Calculated properties

1. C40 chromium disilicide: DFT-PBEsol theoretical minimum vertical band gap 0.513 eV; vs experiment: smallest direct gap = 0.67 eV (optical absorption)
2. GaAl5P3As3 [P3m1], neutral P-on-As antisite (site 2 of 3), 48-atom cell, from the pure elements: DFT (LDA) (remark: doubtful: it includes the strain energy of another functional's geometry) formation enthalpy -0.1 eV
3. Heusler ScCu2In [Fm-3m], (110) surface, 6.7 Å film: DFT-PBE work function Φ 4.1 eV
4. CoZn3O4 [Pm, #6], boron on the zinc site (site 3 of 3), 1 out of 12: DFT-PBE net spin magnetic moment per cell 0.000 Bohr magnetons, maximum local spin moment 2.377 Bohr magnetons
5. monoclinic TiV7Al4C4 [Pm, monoclinic], Nb dopant on a vanadium site (Nb_V) (site 7 of 7), 14.3% Nb: DFT-r2SCAN near-Fermi-level density of states (DOS, window half-width ≈ 0.4 eV) 0.500 states/eV per atom
6. orthorhombic ordered In0.5Ga0.5P0.5Sb0.5 [P222_1, orthorhombic], neutral H interstitial (H_i), 32-atom cell: DFT-PBE largest displacement magnitude among host-lattice atoms 0.708 Å
7. Al3GaAs4 [Pm-3m]: DFT-PBEsol mean atomic volume 18 Å^3/atom
8. rhombohedral ordered Sc0.5Al0.5N [R3m, rhombohedral], (11-20) facet, 6.6 Å film: DFT-PBE conduction band minimum below the vacuum level 2.3 eV
9. trigonal TiReSi [P31m, trigonal], Mo dopant on a Re site (Mo_Re), 1 in 9: AM05 (remark: doubtful: it includes the strain energy of another functional's geometry) ΔE_sub 0.4 eV
10. trigonal ordered In0.5Ga0.5S0.5Se0.5 [P3m1, trigonal], freestanding sheet, 4 layers: MS2 conduction band minimum below the vacuum level 4.6 eV
11. orthorhombic ordered Sn0.5Si0.25Ge0.25O2 [Immm, orthorhombic]: DFT-r2SCAN (remark: doubtful: it includes the strain energy of another functional's geometry) E_form -2.0 eV atom⁻¹
12. trigonal Sn2GeSeTe2 [P3m1, trigonal], neutral interstitial Se (Se_i), 24-atom cell, from the pure elements: PET-MAD-S 1.6 (machine-learned potential) formation enthalpy 1.1 eV
13. TaWGeSi3 [Amm2]: PET-OMat-S (machine-learned potential) E_form -0.3 eV atom⁻¹
14. tetragonal LiFeAs (lithium iron arsenide) [P4/nmm, tetragonal], (100) facet, 5.6 Å film: r2SCAN+rVV10 (remark: doubtful) near-Fermi-level density of states (DOS, window half-width ≈ 0.2 eV) 0.863 states/eV per atom
15. rhombohedral ordered Cd0.5Zn0.5Se0.5Te0.5 [R3m, rhombohedral], Al dopant on a Zn site (Al_Zn), 14.3% Al: DFT-PBE a-axis length 4.367 Å, lattice constant c 21.65 Å, doped-site bond distance d_avg, averaged over the 4 nearest neighbours 2.567 Å, change in average atomic volume 0.997 %
16. alpha-germanium nitride, S dopant on a N site (S_N) (site 3 of 4), 1 in 16: MACE-MPA-0 (machine-learned potential) ΔE_sub 1.6 eV
17. orthorhombic Co2Pd [Immm, orthorhombic], (001) facet, 11.9 Å film: MEAM (force field) surface formation energy 2.1 J/m^2
18. orthorhombic platinum silicide, (100) facet, 11.2 Å film: PW91 near-Fermi-level density of states (DOS, window half-width ≈ 0.2 eV) 0.279 states/eV per atom
19. hexagonal MgGa3 [P6_3/mmc, hexagonal], Pb dopant on a Mg site (Pb_Mg), 1 in 6: DFT-r2SCAN a-axis length 5.883 Å, lattice constant c 5.031 Å
20. monoclinic ordered In0.75Al0.25N [Pm, monoclinic], Ge dopant on an Al site (Ge_Al), 1 in 4: r2SCAN+D3(BJ) ΔE_sub 3.1 eV
21. In3Al2GaSe6, freestanding sheet: DFT-PBE (remark: doubtful) IP 5.7 eV
22. trigonal Si3GeSn2 [P3m1, trigonal], neutral interstitial Si (Si_i), 24-atom cell, from the pure elements: PET-OMAD-S (machine-learned potential) formation enthalpy 2.3 eV
23. orthorhombic ordered AlP0.25As0.75 [Pmm2, orthorhombic], neutral antisite Al on the P sublattice (Al_P), under -2.4% of biaxial strain in the (001) plane, 32-atom cell: DFT (LDA) maximum local spin moment 0.000 Bohr magnetons
24. BaCaGa4P4 [P-3m1]: PET-MAD-S 1.6 (machine-learned potential) wavenumber of the lowest-lying optical phonon at the Brillouin zone centre (negative if imaginary) 56.61 cm-1